Cs2Pb2I2Cl3Br in Amm2, +5.4% shear strain between [100] and [001] | PET-OMat-S (machine-learned potential) | energy difference ΔE with respect to the unstrained lattice: 1.693 meV per atom | shearing stress: 0.250 GPa
GdAuSTe in R-3m | rVV10 | min. optical phonon freq. at Γ (imag. as negative): 22.57 1/cm